* amorphous InGaZnO4 (cooled at 3 K/ps), O atom (bonded to 1 In, 1 Ga and 1 Zn; 3.98 Å from the defect) at interstitial H (charge +1; as a hydroxyl; nearest metals Zn at 2.4 Å, Zn at 2.4 Å, In at 2.6 Å, Zn at 2.7 Å and In at 2.9 Å): r2SCAN (remark: not checked against measurements; a learned potential made the glass; without the cell's charged background, about 0.2 eV higher per unit of positive charge; with the core hole its sign may differ) initial-state oxygen 1s core-electron binding energy minus its mean value in the film without defects 0.41 eV, initial-state O 1s core-level shift (CLS) from the same atom's binding energy in the pristine structure 0.03 eV
* SiO₂ (amorphous, OH surface density 4.1/nm²), etch step (*O)SiF3 + PF3(g) → *OPF2 + SiF4(g) (PF3 breaking the last Si-O back bond; once the site has reacted with 2 HF), Si site, reactant r(Si-F) = 1.56, 1.57, 1.57 Å and r(Si-O) = 1.60 Å, rupture of the 1.60 Å bond, A_cell = 1.45 nm²: r2SCAN+rVV10 (remark: this method missed its lab check on barriers; a higher saddle may lie on the way; one patch of a glass that a learned potential made; one site of one small amorphous model; the surface is metastable, as it has a lower form) Ea (from the adsorbed state) 1.77 eV, barrier height relative to the separated reactants 1.38 eV, E(TS) − E(adsorbed products) 1.30 eV, overall Ea (max. rise from any state to a later one, incl. desorption) 1.77 eV
* a free-standing (111) film of 5 cation layers cut from polar orthorhombic (Pca21) HfO2, polar axis c, with 2 H2O taken up on each face per 45 Å² cell: r2SCAN+rVV10 (remark: not checked against measurements) average bond length of 3-fold coordinated O at the negative polar surface 2.11 angstrom, average net Bader charge of O with 3 cation neighbors at the P− surface -1.32 e, average bond length of 4-fold coordinated O at the negative polar surface 2.18 angstrom, average net Bader charge of O with 4 cation neighbors at the P− surface -1.35 e, avg. OH–cation bond length (OH bound to 1 cation, negative polar face) 2.02 angstrom, mean Bader charge of OH ligands bound to 1 cation on the face at the negative end of the polarization -0.65 e
* otherwise hydrogen-terminated Si(110) surface, band of the bend of SiH bonded to three Si (4 modes per cell) at the reacting site after the step Cl* + H* → HCl(g) (at two bonded surface atoms (Ge-Cl and Ge-H)), computational cell 1.3 nm² in area: rev-vdW-DF2 (remark: not checked against measurements; the product may have lower forms) IR intensity per cell with the field normal to the surface 1.7 km/mol
* bare Ru(0001) surface, reaction [C2H3O2]* + TiCl4 → Cl* + [C2H3O2]TiCl3* at a full inhibitor layer of acetic acid (bound by AcOH → C2H3O2* + ½ H2; 7.6 per nm²), less one molecule per cell,, 1.57 nm² of surface per supercell: rev-vdW-DF2//r2SCAN+rVV10 (remark: not checked against measurements) adsorbed-product state energy with respect to the isolated reactants -1.35 eV
* Al₂O₃ (amorphous, surface OH: 7.2 nm⁻²), band of the O-H stretch of hydrogen-bonded OH bonded to three Al (one mode per cell), computational cell 1.1 nm² in area: r2SCAN+rVV10 (remark: such values missed their lab check in r2SCAN+rVV10; one small patch, and a learned potential made the glass) harmonic vibrational wavenumber ν̃ 2169 cm^-1, harmonic frequency of the deuterated isotopologue (D replacing H) 1595 cm^-1